Task: estimate the r2SCAN on HSE06 geometries result for Ni on Hf's site in monoclinic HfO2 (P21/c) (charge -2, spin 1, about C1 symmetry, nucleus: O with 1 Ni at 1.97 Å and 2 Hf at 1.97 to 2.06 Å, 1.97 Å from the atom with the most spin).
Answer: quadrupole coupling eQVzz/h of ¹⁷O -1.14 MHz and net spin on the atom (in its Voronoi cell) 0.058 electrons

Q: What does r2SCAN on HSE06 geometries give for a gallium substitutional on silicon (Ga_Si) in low quartz (O₂Si) (charge 0, spin 1/2, about C1 symmetry, nucleus: O with 2 Si at 1.59 to 1.63 Å, 2.54 Å from the atom with the most spin) (remark: HSE06, which gave the structure, may spread the hole too far)?
A: The quadrupole coupling eQVzz/h of ¹⁷O is -4.79 MHz and the net spin on the atom (in its Voronoi cell) is 0.089 electrons.

Q: What does r2SCAN on HSE06 geometries give for a vacancy of O next to a vacancy of O in alpha-Al2O3 (R-3c) (charge +1, spin 1/2, about Ci symmetry, nucleus: O with 4 Al at 1.85 to 2.00 Å, 1.95 Å from the atom with the most spin, mean of 2 alike)?
A: The quadrupole coupling eQVzz/h of ¹⁷O is 2.77 MHz and the net spin on the atom (in its Voronoi cell) is 0.025 electrons.

Task: estimate the DD-PBE0 on HSE06 geometries result for Al on Ti's site in rutile TiO2 (P42/mnm) (charge 0, spin 1/2, about C1 symmetry, nucleus: O with 3 Ti at 1.90 to 2.02 Å, 2.77 Å from the atom with the most spin, mean of 2 alike) (remark: the sign means little, as η is near 1).
Answer: quadrupole coupling eQVzz/h of ¹⁷O 1.43 MHz

Q: What does DD-PBE0 on HSE06 geometries give for a nitrogen substitutional on oxygen (N_O) in GaInO₄Zn (P2/m) (Ga and Zn ordered in rows, charge +1, spin 1, on the O site with 2 Ga and 2 Zn at a mean 1.99 Å, about Cs symmetry, nucleus: O with 2 Ga at 1.88 to 1.94 Å and 1 Zn at 2.05 Å, 2.83 Å from the atom with the most spin, mean of 2 alike) (remark: this charge is never the stable one; the sign means little, as η is near 1)?
A: The quadrupole coupling eQVzz/h of ¹⁷O is 3.58 MHz.

Q: What does r2SCAN on HSE06 geometries give for an iron substitutional on zirconium (Fe_Zr) in monoclinic O₂Zr (P2₁/c) (charge 0, spin 2, about C1 symmetry, nucleus: O with 1 Fe at 1.88 Å and 2 Zr at 2.10 Å, 1.88 Å from the atom with the most spin) (remark: the ground state is unsure)?
A: The quadrupole coupling eQVzz/h of ¹⁷O is -5.08 MHz and the net spin on the atom (in its Voronoi cell) is 0.021 electrons.

Q: What does r2SCAN on HSE06 geometries give for the copper-vacancy pair (Cu_Zn–V_O) in wurtzite OZn (P6₃mc) (charge +2, spin 1/2, about Cs symmetry, nucleus: O with 4 Zn at 1.97 to 1.98 Å, 5.07 Å from the atom with the most spin)?
A: The quadrupole coupling eQVzz/h of ¹⁷O is -0.64 MHz and the net spin on the atom (in its Voronoi cell) is 0.008 electrons.